r2SCAN meta-GGA gives Cu2MnZn6 (C2/m) (remark: not the ground state) a magnetization M of 0.4 μB/atom. r2SCAN meta-GGA gives the (010) surface of Mo4NbW (Cmm2) (11.2 Å thick layer) a density of states within about 0.2 eV of the Fermi energy of 0.656 states/eV per atom.